crystal; symmetry; theory; result
Bi1 Cl2 Sb1; C2/m, monoclinic; r²SCAN+rVV10; "mh* along the heaviest direction 1.50 m_0; splitting between the top two valence bands at the VBM 0.14 eV; closest approach in energy of the next band to the lowest conduction band in the vicinity of the CBM 0.07 eV; minimum VB1–VB2 splitting over states near the VBM 0.04 eV; mean effective mass m* of the heavier charge carrier 0.57 m_0; electron vs. hole anisotropy contrast 21.9"
Hg4 Mg6 P10 Sr5; C2/m, monoclinic; r2SCAN; "mh* along the heaviest direction 1.67 m_0; splitting between the top two valence bands at the VBM 0.21 eV; closest approach in energy of the next band to the lowest conduction band in the vicinity of the CBM 0.37 eV; minimum VB1–VB2 splitting over states near the VBM 0.13 eV; energy separation between the CBM and the opposite-spin conduction band edge 0.00 eV; splitting between the spin-up and spin-down valence band maxima 0.00 eV"